* trigonal lutetium gallium aluminum oxide (Lu2GaAlO6) (No. 157): DFT-HSE06 net magnetic moment 0.00 μB/atom
* PaPtSi (P63/mmc): DFT-r2SCAN net magnetic moment 0.00 μB/atom
* tetragonal thallium strontium cobalt oxide (Tl2Sr2CoO7) (No. 113): DFT-r2SCAN net magnetic moment 0.00 μB/atom
* MnSiN2 (I-42d): DFT-r2SCAN net magnetic moment 0.00 μB/atom
* rhombohedral MgCr5SeS7 (No. 160): DFT-r2SCAN net magnetic moment 1.14 μB/atom
* orthorhombic lanthanum platinum arsenide (LaPtAs2) (No. 62): DFT-r2SCAN net magnetic moment 0.00 μB/atom
* monoclinic CNSBr (No. 4): r2SCAN+D4 net magnetic moment 0.00 μB/atom
* Hf2Te (P63/mmc): DFT-r2SCAN net magnetic moment 0.00 μB/atom
* tetragonal calcium lanthanum iron oxide (CaLaFeO4) (No. 107): DFT-r2SCAN net magnetic moment 0.00 μB/atom
* cubic barium cobalt indium oxide (BaCo4InO7) (No. 216): r2SCAN+U net magnetic moment 0.00 μB/atom
* monoclinic vanadium tungsten ruthenium phosphide (V2WRuP4) (No. 4): DFT-r2SCAN net magnetic moment 0.00 μB/atom
* cubic cesium lithium rhodium chloride (Cs2LiRhCl6) (No. 225): r2SCAN+rVV10 net magnetic moment 0.00 μB/atom
* tetragonal rubidium mercury nickel fluoride (Rb2HgNiF6) (No. 123): r2SCAN+U net magnetic moment 0.00 μB/atom
* tetragonal barium hafnium nitride (BaHfN2) (No. 129): DFT-r2SCAN net magnetic moment 0.00 μB/atom
* tetragonal barium magnesium cadmium arsenide (BaMgCdAs2) (No. 119): r2SCAN+rVV10 net magnetic moment 0.00 μB/atom
* orthorhombic manganese thorium fluoride (MnThF8) (No. 38): DFT-r2SCAN net magnetic moment 0.00 μB/atom
* trigonal Rb3LiFeMoO8 (No. 156): r2SCAN+U net magnetic moment 0.00 μB/atom
* Mn4Ni4SnAs3 (P-43m): DFT-r2SCAN net magnetic moment 1.28 μB/atom
* orthorhombic rubidium iron titanium oxide (RbFeTi2O6) (No. 63): DFT-r2SCAN net magnetic moment 0.00 μB/atom
* CoBe3 (I4/mmm): DFT-r2SCAN net magnetic moment 0.25 μB/atom
* cubic Li-Lu-In compound LiLuIn2 (No. 225): DFT-r2SCAN net magnetic moment 0.00 μB/atom
* triclinic (H3O)HSO4 (No. 2): DFT-r2SCAN net magnetic moment 0.00 μB/atom
* orthorhombic scandium nickel silicide (ScNiSi3) (No. 65): DFT-PBE net magnetic moment 0.00 μB/atom
* LiPt2Cu (P63/mmc): DFT-r2SCAN net magnetic moment 0.00 μB/atom